At the rev-vdW-DF2 level, Ir(CH3NC(CH3)NCH2)(CO)2 adsorbed on Ir(111) precovered with 6.2 CN per nm² (periodic surface cell of 1.61 square nanometres) (remark: the layer rearranges into a higher form than its reference, and a lower one may exist; the search may have missed a lower arrangement of the layer) shows a largest Ir-C bond length inside the adsorbate of 1.87 Å and a largest C-O bond length inside the adsorbate of 1.15 Å.